DFT results

When monoclinic LiScZrCoCu2Al3 in Pm, monoclinic is calculated with r²SCAN, the mean distance from Sc to its 15 nearest neighbours is 3.038 Å and the mean distance from Li to its 15 nearest neighbours is 2.998 Å.